reaction AlH(iPr-amd)* → Al(iPr-amd)* + H* on Al/Co-terminated CoAl(110), iPr-amd: N,N'-diisopropylacetamidinate by r²SCAN+rVV10//rev-vdW-DF2 (remark: the same calculation in rev-vdW-DF2 missed its lab check; the program warned about an electronic state; the slab's lower magnetic state isn't used) => activation energy from the adsorbed reactant 0.06 eV
silicon dangling bond backed by two Si and one O near the interface of SiO2 on Si0.75Ge0.25(001) biaxially strained to Si, 0.7 Å into the Si0.75Ge0.25 from interface 2, total charge 0, reaction: Si• + H2 → Si-H + H by r²SCAN (remark: one path at one site in one model; the released atom ends up bonded, not free; the same calculation in HSE06 missed its lab check) => E_a (forward) 0.42 eV, reverse energy barrier 0.47 eV, reaction energy ΔE_r (E_FS − E_IS) -0.05 eV